Calculated properties

ωB97M-V//ωB97X-D3(BJ) gives gaseous GaFI (name: fluoroiodogallium) a Ga 4s share of the orbital emptied by vertical ionization of 37 %, a I 5p share of the orbital emptied by vertical ionization of 33 %, a Ga 4p share of the orbital emptied by vertical ionization of 16 %, a F 2p share of the orbital emptied by vertical ionization of 8 %, a share of the orbital emptied by vertical ionization that lies outside the free atoms' occupied shells of 6 % and a root-mean-square radius of the orbital emptied by vertical ionization of 2.1 Å.

ωB97M-V//ωB97X-D3(BJ) gives gaseous GaMe(PH3) (name: methyl(phosphine)gallium) a Ga 4s share of the orbital emptied by vertical ionization of 31 %, a C 2p share of the orbital emptied by vertical ionization of 31 %, a Ga 4p share of the orbital emptied by vertical ionization of 26 %, a share of the orbital emptied by vertical ionization that lies outside the free atoms' occupied shells of 5 % and a root-mean-square radius of the orbital emptied by vertical ionization of 1.9 Å.

ωB97M-V//ωB97X-D3(BJ) predicts that gaseous Ga(OMe)2 (name: dimethoxogallium) has a Ga 4s share of the orbital emptied by vertical ionization of 38 %, a O 2p share of the orbital emptied by vertical ionization of 34 %, a Ga 4p share of the orbital emptied by vertical ionization of 16 %, a share of the orbital emptied by vertical ionization that lies outside the free atoms' occupied shells of 6 % and a root-mean-square radius of the orbital emptied by vertical ionization of 1.8 Å.

ωB97M-V//ωB97X-D3(BJ) gives gaseous Ga(NH2)2 (name: diamidogallium) a Ga 4s share of the orbital emptied by vertical ionization of 35 %, a Ga 4p share of the orbital emptied by vertical ionization of 27 %, a N 2p share of the orbital emptied by vertical ionization of 24 %, a H 1s share of the orbital emptied by vertical ionization of 4 %, a share of the orbital emptied by vertical ionization that lies outside the free atoms' occupied shells of 7 % and a root-mean-square radius of the orbital emptied by vertical ionization of 1.8 Å.

ωB97M-V//ωB97X-D3(BJ) predicts that gaseous GaCl(OMe) (name: chloro(methoxo)gallium) has a Ga 4s share of the orbital emptied by vertical ionization of 39 %, a O 2p share of the orbital emptied by vertical ionization of 18 %, a Cl 3p share of the orbital emptied by vertical ionization of 18 %, a Ga 4p share of the orbital emptied by vertical ionization of 16 %, a share of the orbital emptied by vertical ionization that lies outside the free atoms' occupied shells of 6 % and a root-mean-square radius of the orbital emptied by vertical ionization of 1.9 Å.

ωB97M-V//ωB97X-D3(BJ) gives gaseous Ga(EtCp)Me (name: (ethylcyclopentadienyl)(methyl)gallium) a Ga 4s share of the orbital emptied by vertical ionization of 38 %, a C 2p share of the orbital emptied by vertical ionization of 30 %, a Ga 4p share of the orbital emptied by vertical ionization of 21 %, a share of the orbital emptied by vertical ionization that lies outside the free atoms' occupied shells of 4 % and a root-mean-square radius of the orbital emptied by vertical ionization of 2.0 Å.